First-principles data

adsorbate-free Al(111), reaction C5H5* + H* → CpH (ligand's removal by adsorbed hydrogen; following CpH → C5H5* + H*), 1.10 nm² cell; r2SCAN+rVV10 (remark: not checked against measurements); energy barrier 0.72 eV; barrier for the back reaction of the adsorbed products 1.03 eV; overall activation energy, largest rise from any state to a later one, with desorption included 0.72 eV
α-quartz SiO2 (space group P3221), B on Si's site next to interstitial Cu, net spin 1 μB at charge +1 and 0 μB at charge 0; DFT-r2SCAN (remark: this method missed its lab check); (0/+) charge transition level above the VBM 1.92 eV; (0/+) charge transition level below the CBM 4.69 eV
amorphous mixed oxide of indium, gallium and zinc in the atomic proportions 1:3:6, O atom (bonded to 1 Ga and 3 Zn at 1.85 to 2.08 Å), defect-free, quenched sample 6; DFT-r2SCAN (remark: such values missed their lab check; a learned potential made the glass); oxygen-17 quadrupolar coupling C_Q -4.02 MHz; quadrupole asymmetry parameter η 0.20
rutile GeO2 (space group P42/mnm), Cu on Ge's site, charge -2, spin 1/2, about C2h symmetry, nucleus: Ge with 6 O at 1.80 to 1.93 Å, 2.83 Å from the atom with the most spin, mean of 2 alike; DFT-HSE06 (remark: the isotropic part lacks core polarization); isotropic ⁷³Ge hyperfine constant 3.65 MHz; ⁷³Ge axial hyperfine parameter b (defined by A∥ = a + 2b) 0.10 MHz